Computed values

Task: estimate the r2SCAN+SOC result for Al2VTi3N2 in P3m1.
Answer: density of states N(E) averaged over approximately E_F ± 0.2 eV 0.525 states/eV per atom

Q: What does LDA give for BiRhHf in F-43m (with the lattice vectors of HfRhSb) (remark: doubtful)?
A: The static dielectric constant κ is 22.8.

Q: What does SevenNet-0 (machine-learned potential) give for V3NbNi4 in I4/mmm?
A: The average volume per atom is 12.6 Å^3/atom.

Q: What does PBEsol give for AlAu2Zr in Fm-3m?
A: The average volume per atom is 17.7 Å^3/atom.

Q: What does PBEsol give for Pd2SrAs2 in Fmmm?
A: The lattice parameter a is 6.155 Å, the length of lattice vector b is 6.169 Å, the c is 10.23 Å, the ρ_calc is 7.698 g/cm3, the mean nearest-neighbour (NN) spacing is 2.690 Å and the average distance from Sr to its 16 nearest neighbors is 3.347 Å.

Task: estimate the HSE06 result for Zn4S2SeTe in R3m.
Answer: average volume per atom 22.9 Å^3/atom

Task: estimate the rev-vdW-DF2 result for ordered W1.5Mo1.5Al in R32.
Answer: heat of formation -0.13 eV/atom

Q: What does r2SCAN give for Cd3BeSeTe3 in Cm (remark: doubtful)?
A: The static dielectric constant κ is 10.3.